First-principles data

compound & system & functional & remark & result \\
\hline
cluster of 6 Ti atoms on bare CoSi$_2$(111) ending in Si-Co-Si & energetically preferred flat adsorption geometry & r2SCAN+rVV10 & the flat form may be barely stable, or a saddle; the flat form isn't level & closest Ti···Ti contact within the cluster 2.73 Å; nearest-neighbor distance to a surface Co atom 2.33 Å; net atomic charge summed over the cluster, Bader method 5.36 e; sum of the Hirshfeld spin moments of the cluster atoms 3.7 μB; adhesion energy relative to the free cluster frozen in its supported geometry (positive = bound) 23.22 eV \\
Ti_3 on ML 1T-PtSe$_2$ & lowest-energy motif found, surface reactions not excluded & r2SCAN+rVV10 & an atom lies within the surface; it reacts with the surface, and a lower structure may well be missing & closest Ti···Ti contact within the cluster 2.96 Å; nearest-neighbor distance to a surface Se atom 2.41 Å; net atomic charge summed over the cluster, Bader method 4.81 e; sum of the Hirshfeld spin moments of the cluster atoms 1.4 μB; adhesion energy relative to the free cluster frozen in its supported geometry (positive = bound) 16.56 eV \\